Ba2Gd5Sb5Te2 (space group I4/mmm)
functional: r2SCAN
ΔE_f: -1.5 eV/atom

MnFeTiSb2(PO4)6 (space group P1)
functional: r²SCAN+U
B_0: 67 GPa

GdAg8CuHg14Ga8S32 (space group P1)
functional: r2SCAN
volume: 24 Å³ per atom

GaTaNb4O12 (space group Cmmm)
functional: r2SCAN
mass density: 6.52 g/cm3
atomization energy per atom: 6.64 eV/atom
DOS(E_F): 0.199 per eV per atom

Ca4GeTe2 (space group I-42d)
functional: r²SCAN+rVV10
modulus of rigidity (G): 25 GPa
Young modulus: 62 GPa

AlO(OH) (space group R3m)
functional: vdW-DF-cx
magnetization M: 0.0 μB/atom

Ni2Pd3Te5Se5 (201) surface (space group Cm), NSP calculation
functional: r²SCAN+rVV10
γ_surf: 0.5 J m-2

Al3VO6 (space group R3)
functional: SCAN
mass density: 4.27 g/cm3

HgCdAs4O12 (space group C2/m)
functional: r²SCAN+rVV10
ΔE_f: -1.3 eV/atom

Mo3Au2Si6 (space group I4/mmm)
functional: r2SCAN
magnetization M: 0.0 μB/atom

Y10Rh3Pd27 (space group I4/m)
functional: r2SCAN
remark: the magnetic order is undecided
largest local moment: 0.75 Bohr magnetons
magnetization: 0.05 T
absolute spin polarisation at the Fermi level: 25 %
energy advantage of parallel spin alignment over the best alternative arrangement: 0.0 meV per magnetic atom

SmPt2Ge (211) surface (space group Pnma)
functional: LDA
WF: 4.3 eV

V5Ni6Sn6 (space group Cm)
functional: r2SCAN
remark: the magnetic order is undecided
magnetization M: 0.1 μB/atom

LuScO3 (space group Pnma)
functional: r2SCAN
calculated minimum direct band gap: 5.22 eV

Pb2MnO6 (space group P4_2/mnm)
functional: r²SCAN+U
modulus of rigidity (G): 65 GPa
Young modulus: 174 GPa

Ag10Te (space group Cmcm)
functional: r²SCAN+rVV10
Wulff shape elongation: 1.02
degree of flatness of the equilibrium particle shape: 2.37
surface area fraction of the dominant form on the equilibrium crystal shape: 54 %
surface energy weighted by Wulff facet area fractions: 0.73 J m-2
E_f of a 5 nm nanoparticle: 0.119 eV/atom
sphericity of the equilibrium crystal shape: 0.80

Sr3(BO3)2 (space group R-3c)
functional: r2SCAN
mass density: 4.26 g/cm3
decomposition energy ΔE_d (compound minus competing phases): -80 meV atom⁻¹
atomization energy per atom: 6.26 eV/atom

LiSrLa3ZnSb2O12 (space group P1)
functional: r2SCAN
modulus of rigidity (G): 60 GPa
Young modulus: 154 GPa

Cd3Zn (space group P6_3/mmc)
functional: r²SCAN+rVV10
volume: 20 Å³ per atom

Hf3Si3SbAs2 (001) surface (space group C2/m), slab: large
functional: RPBE
ΔE_H (RPBE): -0.13 eV

Hf4C3N (space group Pm-3m), dilute Cu solute
functional: r2SCAN
dissolution energy of copper: 2.04 eV
ΔH_sol(Cu) at saturation: 2.17 eV
lattice volume change per dissolved copper atom: 8.8 Å^3
enthalpy of solution at saturation relative to that from the pure element: 0.13 eV

Li2NbF6 (10-10) surface (space group P-31m)
functional: r2SCAN
ionisation energy: 3.7 eV

NaTi2Ta2N5 (space group C2/m)
functional: r2SCAN
ΔE_f: -1.4 eV/atom

Li3SrMnN3 (space group R-3)
functional: r2SCAN
ΔE_f: -0.8 eV/atom

chalcopyrite-type ZnGeP2 (001) surface
functional: r²SCAN+rVV10
γ_surf: 1.1 J m-2

RaCd30S31 (space group R-3)
functional: r²SCANh
mass density: 5.96 g/cm3
decomposition energy ΔE_d (compound minus competing phases): 104 meV atom⁻¹

Ca2Ru2O7 (space group Fd-3m)
functional: r²SCAN+rVV10
B_0: 172 GPa

ScNi4Si (space group P-6m2)
functional: r2SCAN
mass density: 6.72 g/cm3
decomposition energy ΔE_d (compound minus competing phases): 100 meV atom⁻¹
atomization energy per atom: 5.03 eV/atom
DOS(E_F): 0.54 per eV per atom

K2TaSe2 (space group P6_3/mmc)
functional: r²SCAN+rVV10
ΔE_f: -0.8 eV/atom

ZnIn2SnN4 (space group I-42m)
functional: HSE06
magnetization M: 0.0 μB/atom

Ag2HgGeTe4 (space group I-4)
functional: HSE06
calculated band gap: 0.6 eV

HfVSi2 (space group Pbam), dilute Cu impurity
functional: r2SCAN
dissolution energy of copper: -0.06 eV
ΔH_sol(Cu) at saturation: 0.23 eV
lattice volume change per dissolved copper atom: -3.2 Å^3
enthalpy of solution at saturation relative to that from the pure element: 0.28 eV